Simulation summary

According to LDA, wurtzite GaN with 4.17% Li and 4.17% P on the cation sublattice (stress-free, one quasi-random Ga44Li2P2N48 cell, uniform polarization reversal through the layered hexagonal structure) (remark: the same calculation in r2SCAN+rVV10 missed its lab check; real films switch at far lower fields) has an intrinsic coercive field from the maximum slope of the switching path, forward of 39.0 MV/cm and an intrinsic switching field from the maximum slope of the energy path, backward of 41.1 MV/cm.

According to PBEsol, Ba,Nb-codoped polar orthorhombic Hf0.5Zr0.5O2 (Pca2₁) with 6.25% Ba and 12.5% Nb on the cation sites (stress-free, one quasi-random Hf13Zr13Nb4Ba2O64 cell, uniform polarization reversal with oxygen crossing the cation planes, through Pbcm) (remark: the same calculation in r2SCAN+rVV10 missed its lab check; real films switch at far lower fields) has an intrinsic coercive field from the maximum slope of the switching path, forward of 13.0 MV/cm and an intrinsic switching field from the maximum slope of the energy path, backward of 14.5 MV/cm.